Q: What does GGA-PBE give for the (001) surface of CdSnO3 in Pnma (11.1 Å film)?
A: The mean distance to the nearest neighbour is 2.121 Å, the distance between the film's outermost nuclei is 10.18 Å and the shortest distance between two atoms is 2.006 Å.

Task: estimate the GGA-PBEsol result for a (001) slab of monoclinic PdNiSi2 in P21 (9.3 Å film).
Answer: mean distance to the nearest neighbour 2.382 Å, distance between the film's outermost nuclei 7.311 Å and shortest distance between two atoms 2.326 Å

Task: estimate the DFT-LDA result for a (100) slab of tetragonal NaZn2Ga2 in I4/mmm (4.0 Å film).
Answer: mean distance to the nearest neighbour 2.558 Å, distance between the film's outermost nuclei 2.318 Å and shortest distance between two atoms 2.429 Å

Q: What does GGA-PBE give for a (111) slab of cuprite Cu2O (10.0 Å film)?
A: The mean distance to the nearest neighbour is 1.858 Å, the distance between the film's outermost nuclei is 8.845 Å and the shortest distance between two atoms is 1.831 Å.

Q: What does r²SCAN give for a (10-10) slab of trigonal NbMo2 in P-3m1 (3.9 Å film)?
A: The mean distance to the nearest neighbour is 2.453 Å, the distance between the film's outermost nuclei is 2.214 Å and the shortest distance between two atoms is 2.319 Å.

Task: estimate the r²SCAN result for a (11-20) slab of rhombohedral ordered Mg0.5Hg0.5Te in R3m (6.9 Å film).
Answer: mean distance to the nearest neighbour 2.765 Å, distance between the film's outermost nuclei 5.085 Å and shortest distance between two atoms 2.739 Å

Q: What does GGA-PBEsol give for a nanosheet of ordered W0.5Mo0.5S2?
A: The mean distance to the nearest neighbour is 2.402 Å, the height between the outermost atoms is 3.462 Å, the lattice constant a is 3.144 Å, the lattice constant b is 5.655 Å and the mean distance from S to its 3 nearest neighbours is 2.425 Å.

Q: What does PBE+D3(BJ) give for a nanosheet of monoclinic PdTa2S2Se4 in Cm (2 layers)?
A: The mean distance to the nearest neighbour is 2.476 Å, the height between the outermost atoms is 9.708 Å and the mean spacing of the layers is 5.977 Å.

Q: What does rev-vdW-DF2 give for a nanosheet of monoclinic MoO2Br2 in Cc (1 layer)?
A: The mean distance to the nearest neighbour is 2.038 Å, the height between the outermost atoms is 4.865 Å, the lattice constant a is 3.908 Å and the lattice constant b is 7.645 Å.

Q: What does GGA-PBE give for the (100) surface of LaFePtSi2 in I-4m2 (8.2 Å film) (remark: doubtful)?
A: The mean distance to the nearest neighbour is 2.459 Å, the distance between the film's outermost nuclei is 6.554 Å and the shortest distance between two atoms is 2.275 Å.

Q: What does GGA-PBEsol give for a (100) slab of D022 NbGa3 (3.8 Å film)?
A: The mean distance to the nearest neighbour is 2.586 Å, the distance between the film's outermost nuclei is 2.171 Å and the shortest distance between two atoms is 2.556 Å.

Q: What does r²SCAN give for the (100) surface of Ag2HgSiTe4 in I-42m (12.6 Å film)?
A: The mean distance to the nearest neighbour is 2.606 Å, the distance between the film's outermost nuclei is 12.86 Å and the shortest distance between two atoms is 2.457 Å.

Task: estimate the GGA-PBE result for the (0001) surface of W3Mo in R-3m (4.6 Å film).
Answer: mean distance to the nearest neighbour 2.496 Å, distance between the film's outermost nuclei 3.236 Å and shortest distance between two atoms 2.432 Å

Task: estimate the GGA-PBEsol result for a thin film exposing the (001) face of CoNiGeSi (about 9 Å thick (on the ordered crystal's own axes), with Ru for the outermost Co).
Answer: mean distance to the nearest neighbour 2.351 Å, height between the outermost atoms 8.170 Å and distance from a replaced site to the nearest atom of the rest of the film 2.369 Å

Q: What does GGA-PBE give for a thin film exposing the (10-10) face of AgTiGe (about 12 Å thick (on the ordered crystal's own axes), with Zn for the outermost Ag)?
A: The mean distance to the nearest neighbour is 2.637 Å, the height between the outermost atoms is 10.10 Å and the distance from a replaced site to the nearest atom of the rest of the film is 2.750 Å.

Q: What does DFT-LDA give for a (010) slab of orthorhombic ordered Zr0.5Ti0.5Si2 in Amm2 (5.4 Å film)?
A: The mean distance to the nearest neighbour is 2.495 Å, the distance between the film's outermost nuclei is 3.839 Å and the shortest distance between two atoms is 2.373 Å.